DFT results

SrMg2Au(110) surface in Cmcm, no. 63, 16.4 Å film
functional: BEEF-vdW
vacuum work function: 3.59 eV

MgScIr2Ga2(11-20) surface in P-3m1, no. 164, 6.5 Å film
functional: DFT-r2SCAN
vacuum work function: 4.47 eV

ScGaAl, film, in (001) orientation,, about 8 Å thick (on the ordered crystal's own axes), with Cd for the outermost Ga
functional: mBEEF
vacuum work function: 3.78 eV

CrPdAs in Pnma, (001) surface, 15.1 Å film
functional: DFT-PBEsol
vacuum work function: 4.46 eV

LaPdGe2Si(100) surface in I4mm, no. 107, 8.9 Å film
functional: r2SCAN+D3(BJ)-ATM
vacuum work function: 3.75 eV

B19 WIr(110) surface in Pmma, no. 51, 3.5 Å film
functional: DFT-HSE06
vacuum work function: 4.57 eV

Co2PtNi3 in R-3m, (0001) surface, 18.5 Å film
functional: DFT-PBEsol
vacuum work function: 5.15 eV

SrNi2In2, film, in (001) orientation,, about 10 Å thick (on the ordered crystal's own axes), with Tl for the outermost In
functional: DFT-r2SCAN
vacuum work function: 4.02 eV

Mg6Pd2Cu(11-20) surface in P-3m1, no. 164, 6.9 Å film
functional: HSE12s
vacuum work function: 3.85 eV

BaTiNiAs2 in I-4m2, (100) surface, 12.0 Å film
functional: MS1
vacuum work function: 3.66 eV

PdNi4, film, in (100) orientation,, about 7 Å thick ({211} on the underlying cubic axes), with Pt for the outermost Ni
functional: WC
vacuum work function: 5.36 eV

Sc2HfIn(110) surface in P4/mmm, no. 123, 9.2 Å film
functional: r2SCAN+SOC
vacuum work function: 3.72 eV

ZrNiGe(010) surface in Pnma, no. 62, 7.7 Å film
functional: DFT-PBEsol
vacuum work function: 4.32 eV

CaRuO3(11-20) surface in R-3c, no. 167, 11.0 Å film
functional: DFT-r2SCAN
remark: doubtful
vacuum work function: 4.52 eV

InSe2, neutral point defect Se_In in a sheet, 24-atom cell
functional: DFT-r2SCAN
remark: doubtful
vacuum work function: 5.85 eV

PtAgO2(010) surface in C2/m, no. 12, 7.7 Å film
functional: r2SCAN+rVV10
vacuum work function: 5.31 eV

AuSn3Sb(001) surface in P21/c, no. 14, 5.9 Å film
functional: PBEsol+D3(BJ)
vacuum work function: 4.15 eV

BaAg5Ga2 in Immm, (010) surface, 7.5 Å film
functional: DFT-r2SCAN
vacuum work function: 3.53 eV

CoAu5, film, in (101) orientation,, about 11 Å thick ({331} on the underlying cubic axes)
functional: DFT-PBEsol
vacuum work function: 5.12 eV

BaIr(11-20) surface in P63/mmc, no. 194, 5.3 Å film
functional: BEEF-vdW
vacuum work function: 2.16 eV

Y2RhGa3 in P63/mmc, (10-10) surface, 14.2 Å film
functional: DFT-r2SCAN
vacuum work function: 3.06 eV

Rh8Sn in I4/mmm, (100) surface, 8.1 Å film
functional: DFT-PBEsol
vacuum work function: 4.53 eV

V3W3Mo(010) surface in P-1, no. 2, 12.6 Å film
functional: DFT-HSE06
vacuum work function: 4.03 eV

FeSb2O6(100) surface in P42/mnm, no. 136, 9.4 Å film
functional: DFT-PBEsol
vacuum work function: 5.92 eV

YMnGe, film, in (001) orientation,, about 14 Å thick (on the ordered crystal's own axes), with Mg for the outermost Y
functional: DFT-r2SCAN
remark: doubtful
vacuum work function: 3.56 eV

Pd2AsTe(100) surface in P21/c, no. 14, 8.1 Å film
functional: r2SCAN+D3(BJ)
vacuum work function: 4.75 eV

Ta2Se in P4/nmm, no. 129, 2D form, 2 layers
functional: rMS-RPBEl
vacuum work function: 3.51 eV

Zr2MoCu(110) surface in P4/mmm, no. 123, 9.4 Å film
functional: MGGAC
vacuum work function: 4.34 eV

HfZr2TiTe8 in P2/m, no. 10, 2D form, 1 layer
functional: rVV10
remark: doubtful
vacuum work function: 4.96 eV

ScZrP2(110) surface in P4/mmm, no. 123, 10.5 Å film
functional: LDA+SOC
vacuum work function: 4.01 eV

Nb2Mo3(0001) surface in R-3m, no. 166, 9.2 Å film
functional: DFT-HSE06
vacuum work function: 3.83 eV

SiAs2, neutral As vacancy (site 3 of 4) in a sheet, 48-atom cell
functional: PBEsol+D3
remark: doubtful
vacuum work function: 5.22 eV